Computed values

Crystal & Space group & Case & Theory & Average surface formation energy [J m-2] & Directionally averaged mean tensile surface stress f [N/m] \\
\hline
Th2Ge & I4/mcm & (110) surface, ending in Th over 2 Ge and, on the other side, ending in 2 Th over Th & r2SCAN meta-GGA & 1.45 & 1.7 \\
ZrHg3 & Pm-3m & (110) surface, ending in 2 Hg over ZrHg and, on the other side, ending in ZrHg over 2 Hg & r2SCAN meta-GGA & 1.11 & 0.8 \\
NiRhF6 & R-3 & (0001) surface, ending in Ni over 3 F and, on the other side, ending in 3 F over Rh & r2SCAN meta-GGA & 0.74 & -1.7 \\
orthorhombic In$_{4}$Rh$_{2}$Y$_{5}$ & Pbam & (110) slab, top layer half a layer of In, then Rh and, on the other side, top layer half a layer of In, then In & r2SCAN meta-GGA & 1.20 & 0.5 \\
tetragonal Mn$_{4}$AgO$_{8}$ & I4/m & (100) slab, top layer Ag, then O and, on the other side, top layer O, then MnO & r2SCAN meta-GGA & 0.79 & 0.8 \\
tetragonal AlGaFe$_{6}$ & P4/mmm & (100) slab, top layer 4 Fe, then Fe$_{2}$GaAl and, on the other side, top layer Fe$_{2}$GaAl, then 4 Fe & r2SCAN meta-GGA & 2.28 & 2.1 \\
triclinic V$_{6}$Cu$_{2}$O$_{15}$ & P-1 & (001) slab, top layer Cu, then Cu, 2 O and 2 O and, on the other side, top layer 2 O, then 2 V & r2SCAN meta-GGA & 0.89 & -0.8 \\
tetragonal CuPtCaSi$_{2}$ & I-4m2 & (103) slab, top layer Pt, then Si and, on the other side, top layer Cu, then Si & r2SCAN meta-GGA & 1.12 & -0.4 \\